Task: estimate the r²SCAN result for Al2SSeTe (space group Cm) (on the lattice of Ga2SSeTe).
Answer: elastic-constant Debye temperature T_D 259.5 K

Q: What does EAM (force field) give for Fe13Co2 (space group C2/m)?
A: The Hill shear modulus is 77.74 GPa, the modulus of elasticity (Hill average) is 203.2 GPa, the VRH Poisson's ratio is 0.307, the v_L (polycrystal) is 5.896 km s⁻¹, the polycrystalline transverse sound velocity is 3.112 km s⁻¹ and the elastic-constant Debye temperature T_D is 457.1 K.

Task: estimate the HSE12s result for TiSnPtSe6 (space group P3m1) (remark: doubtful).
Answer: calculated E_gap 0.37 eV

Task: estimate the GFN1-xTB (tight binding) result for InAl3P4 (space group P-4m2).
Answer: average volume per atom 22.7 Å³/atom